C diffusion along the Σ7 (111) twist grain boundary in fcc Cu was studied in r2SCAN (remark: this method missed its lab check), where its segregation energy, E_seg, with respect to the most stable bulk site in Cu (negative for attraction) equals -0.58 eV.